MnSe₃Ta (space group P2₁/m, monoclinic) (at 1 GPa) was studied in PBEsol+DMFT, where its highest long-lived on-site d-electron moment in the paramagnetic (PM) phase equals 3.748 μB and its largest equal-time local magnetic moment of any d shell equals 3.889 μB.